Calculations on Sr<sub>2</sub>Pt<sub>2</sub>Sb (Immm) with r2SCAN+rVV10 yield an interband ε2 (0.5 eV) of 25, an interband ε2 (0.75 eV) of 11, an interband ε2 (1 eV) of 9.2, an interband ε2 (1.25 eV) of 13, an interband ε2 (1.5 eV) of 13 and an interband ε2 (2 eV) of 16.